First-principles data

| Compound | Symmetry | System | measured | Theory | Remark | Result |
|---|---|---|---|---|---|---|
| H4NF | P63mc | -0.5% biaxial strain in the (0001) plane | - | PBEsol | - | calculated minimum direct band gap 6.869 eV |
| SnOS | P4/nmm | - | - | PBEsol | - | electronic density of states near the Fermi level (within about 0.2 eV) 0.451 states/eV per atom |
| rhombohedral GaZnYO4 | R3m, #160 | biaxially strained by +1.6% in the (10-10) plane | - | BLYP | - | average electron effective mass 0.35 mₑ |
| monoclinic Cr2ZnO2Se2 | Cm, #8 | NM calculation | - | PBEsol | - | cell volume per atom 14 A^3/atom |
| tetragonal CoPt2Fe6Mn | P4mm, #99 | - | - | PET-OMat-S (machine-learned potential) | - | stiffness matrix element C44 106.9 GPa; Poisson's ratio (Hill) 0.315; longitudinal acoustic velocity (polycrystalline average) 4.977 km s⁻¹; isotropic aggregate VS 2.586 km s⁻¹; Debye temperature derived from elastic moduli 372.1 K |
| triclinic aluminium niobate | P-1, #2 | - | - | r2SCAN | - | cell volume per atom 12 A^3/atom |
| FePtB2 | Amm2 | - | - | r2SCAN | - | electronic density of states near the Fermi level (within about 0.2 eV) 0.367 states/eV per atom; ⟨vF⟩ 3.554 10⁵ m/s; spin polarisation near the Fermi level -40.16 %; max. atomic spin moment ms 2.038 μ_B |
| trigonal GaIn2P3 | P3m1, #156 | under uniaxial strain of +0.75% in the [0001] direction | - | PBEsol | - | cell parameter a 4.046 Å; c lattice constant 10.04 Å; density 4.579 g/cc; average nearest-neighbour interatomic distance 2.451 Å; shortest P nearest-neighbour distance 2.360 Å; maximum first-shell bond length around phosphorus 2.557 Å |
| valentinite (antimony(III) oxide) | - | - | optical gap = 3.3 eV (orthorhombic) | PBE | - | calculated bandgap 2.0 eV |
| Al2TaNbO8 | Cm | - | - | PBEsol | - | cell parameter a 12.15 Å; b-axis lattice constant 3.775 Å; c lattice constant 6.462 Å; density 5.362 g/cc; average nearest-neighbour interatomic distance 1.863 Å; angle between the a and c axes of the conventional cell 107.8 degrees |
| orthorhombic chromium niobate | Cmmm, #65 | - | - | MACE-MPA-0 (machine-learned potential) | - | frequency of the lowest Γ-point optical mode (negative values denote imaginary frequencies) -82.99 cm-1 |
| GaB2AsSb2 | P3m1 | - | - | MACE-MPA-0 (machine-learned potential) | doubtful: it relaxed to a cell whose proportions differ from the given one's by over 8% | G_Hill 25.63 GPa; aggregate Young's modulus Y (VRH) 69.34 GPa; stiffness matrix element C11 108.5 GPa; stiffness matrix element C12 48.34 GPa; stiffness matrix element C13 69.87 GPa; stiffness matrix element C33 125.2 GPa |